Al₄AsSb₃ [P4̄3m, No. 215] by PBEsol -> cell volume per atom 27 Å^3/atom
delta′-LiAl3 [Pm-3m], (311) surface, 12.1 Å film by r2SCAN -> WF 4.0 eV
PbCdSSe [R3m, No. 160], (112̄0) surface, 10.4 Å film by PBEsol -> ionization energy 5.2 eV
VNbO₄ [P4̄2₁m, No. 113], (100) surface, 9.4 Å film by PBEsol -> WF 5.3 eV
Mg3ZnO4 [P4/mmm], (110) surface, 4.3 Å film by PET-OMAD-S+D3(BJ) (machine-learned potential) -> surface energy 1.3 J m⁻²
Co3Al [Pm-3m], (111) surface, 8.1 Å film by PBEsol -> surface energy 2.1 J m⁻²
NiAs-type CrSb, (101̄0) surface, 7.0 Å film by PBE -> surface energy 0.9 J m⁻²
Sn₃Si₅ [P3m1, No. 156], P(Si) defect (site 5 of 5), 20% P by revPBE -> density of electronic states g(E) within roughly 0.4 eV on either side of the Fermi level 0.255 states/eV per atom
Li₄Ti₂SiGeO₁₀ [P4̄m2, No. 115] by r2SCAN (remark: doubtful: it includes the strain energy of another functional's geometry) -> enthalpy of formation -2.8 eV/atom
NbSi₅C₃Ge₃ [P3m1, No. 156], N(C) defect (site 3 of 3), 16.7% N by LDA -> density of electronic states g(E) within roughly 0.4 eV on either side of the Fermi level 0.307 states/eV per atom
CsRb₃PbCl₆ [R3̄c, No. 167] by PET-MAD-S 1.6+D3(BJ) (machine-learned potential) -> bulk modulus B0 17 GPa
rock-salt InSe [Fm3̄m, No. 225] by PET-OMat-S (machine-learned potential) -> cell volume per atom 26 Å^3/atom